* HI* dissociation into H* and I* on CH2CHCHCH2-covered Ru(0001) (CH2CHCHCH2 coverage 2.0 nm⁻²), surface cell area 1.02 nm²: optB88-vdW//rev-vdW-DF2 (remark: the same calculation in rev-vdW-DF2 missed its lab check on clean surfaces' barriers) activation barrier from the adsorbed reactant 0.18 eV, reverse activation barrier from the separately adsorbed products 2.60 eV
* the reaction CH3CH2I* → C2H5* + I* on Ir(111) precovered with 3.1 acac per nm², 1.61 nm² cell, acac: acetylacetonate: r²SCAN+rVV10//rev-vdW-DF2 (remark: the same calculation in rev-vdW-DF2 missed its lab check on clean surfaces' barriers; the layer has a lower arrangement that the search missed; the layer rearranges into a higher form than its reference, and a lower one may exist; the search may have missed a lower arrangement of the layer; further bonds break past the saddle) activation barrier from the adsorbed reactant 0.61 eV, energy of the transition state relative to the gas-phase reactant 0.20 eV
* reaction Ru(Me-amd)2(CO)2* → Ru(Me-amd)(CO)2* + Me-amd* on Al-terminated RuAl(100) precovered with 2.5 CH3 per nm², 1.61 nm² cell, Me-amd: N,N'-dimethylacetamidinate: rev-vdW-DF2 (remark: this method missed its lab check on clean surfaces' barriers; the barrier may be far too high, as the path may not begin at the reactant's lowest pose; DFT didn't follow the whole path) activation barrier from the adsorbed reactant 0.87 eV
* SiCl* → Cl* + Si* on Rh(100): optB88-vdW//rev-vdW-DF2 (remark: the same calculation in rev-vdW-DF2 missed its lab check) activation barrier from the adsorbed reactant 0.76 eV
* reaction MoCp(CO)2(NO)* → Mo(CO)2(NO)* + (Cp)* on Mo(111): optB88-vdW//rev-vdW-DF2 (remark: the same calculation in rev-vdW-DF2 missed its lab check; an adsorbate's ring lies on the surface, and has nearly left its metal; it probably has a faster way to split) activation barrier from the adsorbed reactant 0.71 eV
* the reaction Zr(cyclo[C(CH3)CHCCHCH])(MeCp)* → Zr(MeCp)* + cyclo[C(CH3)CHCCHCH]* on Al-terminated D023-ZrAl3(110): r²SCAN+rVV10//rev-vdW-DF2 (remark: the same calculation in rev-vdW-DF2 missed its lab check; an adsorbate's ring lies on the surface, and has nearly left its metal; the saddle has no imaginary mode on a rigid slab; the barrier may be too low, as DFT didn't follow the whole path; DFT didn't follow the whole path) activation barrier from the adsorbed reactant 1.28 eV
* reaction Al(C2H5)2(dmap)* → Al(C2H5)(dmap)* + C2H5* on Al-terminated θ-CuAl2(001), dmap: 1-dimethylamino-2-propoxide: RPBE//rev-vdW-DF2 activation barrier from the adsorbed reactant 0.51 eV, energy of the transition state relative to the gas-phase reactant 0.37 eV
* SiH2I2* → SiHI2* + H* on NiSi(111) (Ni/Si-terminated) with 1.9 nm⁻² of preadsorbed N,N'-dimethylacetamidinate, 1.54 nm² cell, Me-amd: N,N'-dimethylacetamidinate: r²SCAN+rVV10//rev-vdW-DF2 (remark: the same calculation in rev-vdW-DF2 missed its lab check on clean surfaces' barriers; a pose with a barely broken bond is lower; an adsorbed state may be short-lived; it may split as it lands; the layer rearranges into a higher form than its reference, and a lower one may exist; the search may have missed a lower arrangement of the layer; getting through the layer probably has a higher barrier; only an estimate, as no saddle converged) activation barrier from the adsorbed reactant 0.07 eV